Computed values

FeRuSrO6 (P312), Os incorporated on the Fe sublattice (OsFe), 1 out of 6 by DFT-r2SCAN → cell parameter a 5.053 angstrom, unit-cell edge length c 5.385 angstrom, average nearest-neighbor distance at the 6-coordinate dopant site 1.901 angstrom, volumetric strain based on volume per atom 0.961 %
Zr4IrGa (I422) by r2SCAN+SOC → average volume per atom 20.1 Å3/atom
ordered PbSe0.6Te0.4 (Immm), neutral Pb antisite on the Se site (PbSe) (site 1 of 2), supercell size: 30 atoms, reference: pure elements by DFT (LDA) → E_f 2.27 eV
YMg6Ca2 (P6/mmm), neutral Ca antisite on the Mg site (CaMg), periodic cell with 27 atoms by DFT-PBEsol → electronic density of states near the Fermi level (within about 0.4 eV) 0.861 states/eV per atom
(010) RhTiCoSe4 surface (Cm), 7.0 Å thick layer by DFT-HSE06 → largest local magnetic moment (spin contribution) 2.374 μ_B
Zr3Ti2TaN6 (C2/m), P substituting for N (site 2 of 2), 1 in 18 by DFT-r2SCAN → electronic density of states near the Fermi level (within about 0.4 eV) 0.393 states/eV per atom
Eu (P63/mmc), (11-20) surface, 11.4 Å film by DFT-HSE06 → electronic density of states near the Fermi level (within about 0.2 eV) 1.209 states/eV per atom, spin polarisation near the Fermi level 36.07 %, largest local magnetic moment (spin contribution) 7.559 μ_B
Al5Ni3PtCo (P4mm), Ga incorporated on the Al sublattice (GaAl) (site 5 of 5), 1 out of 20 by DFT-r2SCAN → substitution energy E_sub 0.63 eV
NbAs2 (C2/m), Cu incorporated on the As sublattice (CuAs) (8-fold site), 1 out of 24 by DFT-PBEsol → calculated HOMO-LUMO gap 0.000 eV
(311) Cu2O surface (Pn-3m), 7.6 Å thick layer by DFT-HSE06 → EA 4.97 eV [experimental value: Cu2O (cuprite, Pn-3m): electron affinity = 3.3 eV (approximate)]
HfBa6O8 (Fm-3m) by DFT-HSE06 → enthalpy of formation -2.88 eV/atom
(11-20) Mo6Ta2Ti surface (P-31m), 7.7 Å thick layer by PET-MAD-S 1.6 (machine-learned potential) → E_surf 3.12 J/m^2
LaCoO3 (Pnma), (100) surface, 10.6 Å film by DFT-HSE06 → net magnetization 0.40 μB/atom
Sn2AuSb (R3m) by DFT-r2SCAN → average volume per atom 26.5 Å3/atom
Al2Si2TeSe (P2/m) by r2SCAN+rVV10 → average distance from Te to its 3 nearest neighbors 2.644 angstrom, average distance from Se to its 3 nearest neighbors 2.457 angstrom
Al2RhIrFe2Ti2 (P-4m2), neutral Ti antisite on the Rh site (TiRh), supercell size: 32 atoms, reference: pure elements by DFT-PBEsol → E_f 2.50 eV
AgCr4MnSe8 (I-4m2), Br substituting for Se (next to 3 Cr and 1 Mn), 1 in 16 by DFT-r2SCAN → cell parameter a 7.570 angstrom, unit-cell edge length c 10.71 angstrom, average nearest-neighbor distance at the 4-coordinate dopant site 2.709 angstrom, volumetric strain based on volume per atom 1.267 %
(0001) Cu3Pd3Cr surface (P6_3/m), 4.4 Å thick layer by DFT-HSE06 (remark: not the ground state) → work function φ 4.85 eV
Al3Co (P4_2/mnm), neutral Co-site vacancy (VCo), periodic cell with 32 atoms by DFT-HSE06 → electronic density of states near the Fermi level (within about 0.4 eV) 0.206 states/eV per atom
Mo3Te4 (R-3), Mn incorporated on the Mo sublattice (MnMo), 1 out of 12 by r2SCAN+rVV10 → substitution energy E_sub 0.53 eV
hcp Fe (P6_3/mmc), substitutional Si (SiFe), 1 out of 36 by DFT-r2SCAN (remark: doubtful: the cells may be in different spin or electronic states, so their differences needn't come from the stated change) → net spin magnetisation per cell 88.75 μ_B
InCu5 (Cmmm) by DFT-r2SCAN → electronic density of states near the Fermi level (within about 0.2 eV) 0.304 states/eV per atom
Mo2Nb6Hf (C2/m) by DFT-r2SCAN → electronic density of states near the Fermi level (within about 0.2 eV) 1.068 states/eV per atom
FeCuBr3I (P1) by r2SCAN+rVV10 → largest local magnetic moment (spin contribution) 3.756 μ_B
Ga2ScLa (Fm-3m) by DFT-PBEsol → average volume per atom 22.0 Å3/atom
Al3Cu3Ni2 (P-62m) by MACE-MPA-0 (machine-learned potential) → enthalpy of formation -0.33 eV/atom
GaAl3Au2Ti2 (Fmmm) by PET-MAD-S 1.6 (machine-learned potential) → polycrystalline shear wave velocity 2.559 km/s, Debye temperature ΘD from the average sound velocity 340.0 K
(11-20) Ni3Pd4Co surface (P3m1), 5.3 Å thick layer by DFT-r2SCAN → work function φ 4.66 eV
Pd2In (Pnma) by DFT-HSE06 → electronic density of states near the Fermi level (within about 0.4 eV) 0.331 states/eV per atom
(100) PdBaGe3 surface (I4mm), 6.8 Å thick layer by DFT-HSE06 → electronic density of states near the Fermi level (within about 0.2 eV) 0.377 states/eV per atom
Ga2Te5 (I4/m) by DFT-PBEsol → single-crystal elastic constant C33 65.84 GPa, single-crystal elastic constant C44 17.80 GPa, isotropic Poisson ratio (VRH) 0.160, polycrystalline longitudinal elastic wave velocity vl 2.835 km/s, polycrystalline shear wave velocity 1.803 km/s, Debye temperature ΘD from the average sound velocity 189.7 K
Sn3TaS6Se2 (Pm) by HISS → electronic density of states near the Fermi level (within about 0.4 eV) 0.118 states/eV per atom